Computed values

Within r2SCAN+rVV10, a gain peak (mostly the symmetric C-H stretch of CH3 bonded to Si) in the infrared difference spectrum (after less before, reacting groups only, field normal to the surface, 20 cm-1 line width) of the step SiH3CH3(g) → SiH2CH3* + H* (at two bonded surface atoms (bare Si and bare Si)) on Si(110) with adsorbed H covering the rest of the surface (1.3 nm² per periodic cell) (remark: the product may have lower forms) is found to have a wave number (harmonic) of 3021 1/cm.